Q: What does hybrid DFT (HSE06) give for a nearest-neighbor Cl_C–Be_Si pair in 4H-CSi (4H polytype, charge 0, spin 1/2, on the hexagonal site of C and the quasi-cubic site of Si, about C1 symmetry, nucleus: C with 4 Si at 1.83 to 1.90 Å, 1.83 Å from the atom with the most spin, the lower in isotropic coupling's size of 2 such)?
A: The isotropic HFCC for ¹³C is 22.8 MHz, the axial component b of the carbon-13 hyperfine tensor (A∥ = a + 2b) is 2.33 MHz, the spin-up minus spin-down electron count in the atom's Voronoi cell is 0.030 electrons, the site-projected net spin of s character (PAW sphere) is 0.003 electrons and the N_p↑ − N_p↓ in the atom's PAW sphere is 0.006 electrons.

Q: What does optB88-vdW//rev-vdW-DF2 give for the reaction MoH2Cp2* → MoHCp2* + H* on Si-terminated tetragonal MoSi2(112) precovered with 4.8 CH3 per nm² (A = 1.65 nm²) (remark: the same calculation in rev-vdW-DF2 missed its lab check on clean surfaces' barriers; the surface itself rearranges; the layer rearranges into a higher form than its reference, and a lower one may exist)?
A: The activation energy from the adsorbed reactant is 0.99 eV and the E_a,app (from the gas-phase reactant) is 0.37 eV.

Task: estimate the DFT (r2SCAN) result for a Zn atom (bonded to 5 O; 3.17 Å from the defect) at two interstitial H from a split H2 (charge 0; as one H on metal and a hydroxyl; the metals nearest to either H are Zn at 1.7 Å, Zn at 1.8 Å, Zn at 2.2 Å, In at 2.6 Å and In at 2.8 Å) in In-Ga-Zn oxide (amorphous, 2:1:3 metal atomic ratio) (remark: such values missed their lab check; a learned potential made the glass).
Answer: ⁶⁷Zn quadrupolar coupling constant C_Q -21.0 MHz and asymmetry parameter of the nuclear quadrupole interaction 0.73

Task: estimate the r2SCAN+rVV10 result for the band of the Si-O stretch of O bonded to Mo and Si (one mode per cell) at the reacting site after the step O-MoOCl3* + H2O → O-MoOCl2(OH)* + HCl (earlier: MoOCl4 binds at O-H and loses Cl as HCl) on α-cristobalite SiO2(101) with 4.9 single silanols per nm² (1.6 nm² cell) (remark: such values missed their lab check in r2SCAN+rVV10; the product may have lower forms).
Answer: wave number (harmonic) 997 cm^-1